First-principles data

compound  space group  system  functional  remark  result
cubic Y2O3  Ia-3  Ge on Y's site next to Ge on Y's site, charge +1, spin 1/2, on the Y site with 6 O at a mean 2.28 Å and the Y site with 6 O at a mean 2.28 Å, about C1 symmetry, nucleus: Ge with 3 O at 1.82 to 1.89 Å, part of the defect and with the most spin  r2SCAN on HSE06 geometries  this charge is never the stable one  spin-up minus spin-down electron count in the atom's Voronoi cell 0.483 electrons
(101)-oriented alpha-cristobalite SiO2 with 4.9 Q3 Si-OH surface sites per nm²  -  band of the antisymmetric deformation of CH3 bonded to O (4 modes per cell) at the reacting site after the step O-Hf(OMe)3* + H2S → O-Hf(OMe)2(SH)* + MeOH (earlier: Hf(OMe)4 monomer binds at O-H and loses OMe as MeOH), in-plane cell area of 1.6 nm²  r2SCAN+rVV10  such values missed their lab check in r2SCAN+rVV10; the product may have lower forms  intensity-weighted band centre (harmonic) 1487 1/cm; harmonic vibrational frequency upon H-to-D isotopic substitution 1072 1/cm
amorphous As2Se3  -  one NO molecule, at one cell's lowest site, centred 3.03 Å from the nearest atom of the undisturbed glass, closest contact N to As 2.83 Å, at rest  r2SCAN+rVV10  a learned potential made the glass; the search can miss sites where the gas takes an electron or reacts  highest harmonic frequency from the guest-only partial Hessian 1870 1/cm; harmonic vibrational frequency of the guest's 2nd highest mode with the glass atoms frozen 210 1/cm; 3rd largest harmonic wavenumber of the guest species with the host immobilized 160 1/cm; 4th largest harmonic wavenumber of the guest species with the host immobilized 110 1/cm; 5th largest harmonic wavenumber of the guest species with the host immobilized 100 1/cm; 6th largest harmonic wavenumber of the guest species with the host immobilized 80 1/cm
tungsten oxide WO3  P21/c  substitutional beryllium impurity at the tungsten site (BeW)  DD-RSH-CAM  the carriers may be the host's own; a charge may not be stable  300 K emission peak width (FWHM) for capture of a CBM electron by the +2 charge state 0.82 eV
wurtzite GaN  P63mc  Zn on Ga's site next to a vacancy of Ga, net spin 3 μB at charge -1 and 2 μB at charge -2  r²SCAN  the spin is unsure; the pair isn't bound at some charges  mass-weighted lattice relaxation ΔQ between the -1 and -2 charge states 1.26 amu^½ Å; maximum ionic displacement between the -1 and -2 charge states 0.07 Å
zb-AlN supercell whose cation sublattice is 8.33% silicon and whose anion sublattice is 8.33% carbon  -  0 GPa, Al44Si4C4N44 quasirandom supercell, single configuration  HSE06 on r2SCAN+rVV10 geometries  this method missed its lab check  computed bandgap (counting any defect levels) 3.42 eV
(111) surface of germanium with one F atop every top-layer Ge atom  -  etch step (*Ge)3GeF + H2O(g) → (*Ge)2GeF(OH) + *GeH (H2O breaking the Ge-Ge back bond), surface area of 1.25 nm² per cell  r2SCAN+rVV10  -  length of the Ge–O bond formed in the reaction, in the product geometry 1.77 Å; length of the Ge–H bond formed in the reaction, in the product geometry 1.54 Å
lead-doped 4H-SiC (P6_3mc) containing 3.0×10²¹ cm⁻³ of substitutional Pb_C (6.25% of that sublattice)  -  ordered neutral h-site dopants, 4 Si neighbors, undoped-host lattice (r2SCAN), site sym. 3m, w/o SOC  r²SCAN  not checked against measurements; the structure may be peculiar to so small a cell; another form is close in energy, and other methods may prefer it; the doped cell is a semimetal; the conduction band edge is ill-defined  shift upon doping of the 4th-lowest conduction-band-edge sublevel 0.381 eV; spectral weight of the fourth-lowest split conduction-band-edge level 12 %; shift on doping of the fifth-lowest level into which the conduction band edge splits 0.668 eV; spectral weight of the fifth-lowest level into which the conduction band edge splits 13 %
subsurface interstitial F under the Al/Ni-terminated NiAl(110) surface  -  the most weakly bound atom of an adsorbed layer of 5.7 F atoms/nm² (4 per cell), with the others left on the surface, most stable site 2.15 to 4.3 Å deep  rev-vdW-DF2  metastable, as a structure with a displaced host atom lies over 1 eV lower  maximum host displacement Δr_max due to all F atoms in the cell 0.93 Å; energy cost of the host-lattice distortion caused by all F atoms in the cell together 2.75 eV
monoclinic ZrO2  -  substitutional chlorine impurity at the oxygen site paired with a substitutional lanthanum impurity at the zirconium site (ClO–LaZr), most stable configuration of each charge state  r²SCAN  not checked against measurements  trace of the relaxation volume tensor for q = +2, EF at the VBM 20.4 Å3; V_rel (q = +2, EF = CBM) 20.7 Å3; slope of defect formation energy vs. (001) biaxial tensile strain, charge state +2, Fermi level at VBM -279 meV/%; strain derivative of the defect formation energy under uniaxial tension along [100], charge state +2, Fermi level at the VBM -103 meV/%
amorphous Nb2O5  -  reaction Nb-O + HCl → Nb-Cl + H-O of one molecule with one Nb-O bond, at one 1.79 Å bond picked for a low transition state, with the attacked Nb bonded to 6 O, and the leaving O to 2 Nb at an angle of 144° to the bond  PBE0-D3(BJ) on r2SCAN+rVV10 geometries  the same calculation in r2SCAN+rVV10 missed its lab check on reaction energies; a learned potential made the glass; other bonds change too; the search is unsure in glasses with a metal; the molecule falls apart with no barrier; the attacked bond doesn't fully break  net reaction energy E_rxn (reference: molecule in vacuum and empty glass matrix, negative values favorable) -0.63 eV
2×1-reconstructed (100) face of silicon with each row consisting of identically oriented NH2–Si–Si–H dimers  -  band of the rock of NH2 bonded to Si (2 modes per cell) at the reacting site after the step N-H* + SiMe3(NMe2) → N-SiMe3* + HNMe2, in-plane cell area of 1.2 nm²  r2SCAN+rVV10  the product may have lower forms  harmonic wave number of the lowest-energy mode in the band 867 1/cm; harmonic vibrational frequency of the band's highest mode 874 1/cm